MgHg4S3Te2 in I-4m2 by PET-OMat-S (machine-learned potential) → lowest optical phonon frequency at Γ (imaginary shown as negative) 21.18 cm^-1